At the AM05 level, the point defect Si_P (site 2 of 3) in Ga7N4P3 (space group R3m) (11.1% Si doping) shows a calculated highest occupied to lowest unoccupied eigenvalue gap of 0.000 eV.

According to DFT-r2SCAN, the point defect Ge_Cu in Cu2HgSnS4 (space group I-42m) (substitution level 1/8) has a calculated highest occupied to lowest unoccupied eigenvalue gap of 0.000 eV.

According to rVV10, the point defect Sr_Ca in CaPdBN (space group P4/nmm) (substitution level 1/16) has a calculated highest occupied to lowest unoccupied eigenvalue gap of 0.000 eV.

At the DFT-r2SCAN level, Al substituting for Sn (site 2 of 3) in Pb2Sn3HgS6 (space group P1) (1 in 9) shows a calculated highest occupied to lowest unoccupied eigenvalue gap of 0.000 eV.

At the DD-PBE0 level, the point defect Te_Cl (site 2 of 3) in Na4AgCl5 (space group C2/m) (substitution level 1/15) shows a calculated highest occupied to lowest unoccupied eigenvalue gap of 2.763 eV, a total spin moment per cell of 1 μ_B and a maximum site-projected spin moment of 0.579 μ_B.

At the DFT-r2SCAN level, the neutral point defect P_Al in Ga2AlBP4 (space group P3m1) (simulation box of 32 atoms) shows a calculated highest occupied to lowest unoccupied eigenvalue gap of 0.000 eV.

At the DFT-HSE06 level, H2CuSeO5 (space group P-1) shows a calculated highest occupied to lowest unoccupied eigenvalue gap of 3.918 eV and a maximum site-projected spin moment of 0.801 μ_B.

At the r2SCAN+D3(BJ)-ATM level, the point defect Ge_In (site 1 of 2) in In3GaAl2Sb6 (space group P2) (substitution level 1/6) shows a calculated highest occupied to lowest unoccupied eigenvalue gap of 0.000 eV.

At the GFN1-xTB (tight binding) level, a neutral Li interstitial in W2SSe3 (space group Imm2) (24-atom cell) shows a calculated highest occupied to lowest unoccupied eigenvalue gap of 0.000 eV.

At the DFT-HSE06 level, the point defect La_Ti in TiGaF5 (space group C2/c) (substitution level 1/4) shows a calculated highest occupied to lowest unoccupied eigenvalue gap of 0.670 eV, a total spin moment per cell of 1 μ_B and a maximum site-projected spin moment of 0.624 μ_B.

According to DFT-HSE06, the point defect Ru_W in tetragonal tungsten(VI) oxide (space group P4/ncc) (substitution level 1/8) has a calculated highest occupied to lowest unoccupied eigenvalue gap of 0.830 eV, a total spin moment per cell of 1.99 μ_B and a maximum site-projected spin moment of 1.160 μ_B.

According to r2SCAN+D4+SOC, ordered HgS0.25Se0.75 (space group Pmm2) has a calculated highest occupied to lowest unoccupied eigenvalue gap of 0.000 eV.

According to DFT-PBEsol, the point defect Tc_Ru in FeSi-type ruthenium monosilicide (substitution level 1/16) has a calculated highest occupied to lowest unoccupied eigenvalue gap of 0.000 eV.

According to rVV10, the neutral point defect V_Sn (site 2 of 2) in ordered Zr0.5Ti0.5SnSe4 (space group P3m1) (simulation box of 48 atoms) (remark: doubtful: the moment doesn't fit the electron count, so bands are partly filled on this k-mesh) has a calculated highest occupied to lowest unoccupied eigenvalue gap of 0.000 eV.

According to DFT-PBEsol, the neutral point defect V_Ge (site 3 of 7) in ordered Sn0.4375Ge0.4375Si0.125 (space group P3m1) (simulation box of 48 atoms) has a calculated highest occupied to lowest unoccupied eigenvalue gap of 0.000 eV.

According to DFT-HSE06, the point defect As_Te in ordered HgS0.5Se0.25Te0.25 (space group I-42m) (substitution level 1/4) has a calculated highest occupied to lowest unoccupied eigenvalue gap of 0.000 eV.

At the DFT-HSE06 level, N substituting for O (site 3 of 4) in YScTi2O7 (space group C2) (4.76% N) shows a calculated highest occupied to lowest unoccupied eigenvalue gap of 2.223 eV, a total spin moment per cell of 1 μ_B and a maximum site-projected spin moment of 0.568 μ_B.

According to DFT-HSE06, the point defect Si_Tl in KTlTe5 (space group Cm) (substitution level 1/4) has a calculated highest occupied to lowest unoccupied eigenvalue gap of 0.000 eV.

At the DFT-r2SCAN level, the point defect Zr_Ti in B2 BeTi (substitution level 1/32) shows a calculated highest occupied to lowest unoccupied eigenvalue gap of 0.000 eV.

According to GAM, P substituting for O (next to 1 Ni and 3 Ti) in NiTi2O5 (space group Cmcm) (1 in 30) has a calculated highest occupied to lowest unoccupied eigenvalue gap of 0.179 eV.

According to DFT-HSE06, the point defect Ca_Rb in RbSnBi (space group P6_3mc) (substitution level 1/8) has a calculated highest occupied to lowest unoccupied eigenvalue gap of 0.000 eV.

According to r2SCAN+rVV10, NaInTiF6 (space group P312) has a calculated highest occupied to lowest unoccupied eigenvalue gap of 2.404 eV.

At the DFT-HSE06 level, the neutral point defect F_i in ZrSSe (space group Pnma) (simulation box of 24 atoms) shows a calculated highest occupied to lowest unoccupied eigenvalue gap of 0.000 eV.

According to DFT (LDA), the point defect N_S (next to 1 Ca and 5 Sr) in ordered Sr0.75Ca0.25S (space group Cmmm) (substitution level 1/16) has a calculated highest occupied to lowest unoccupied eigenvalue gap of 0.000 eV.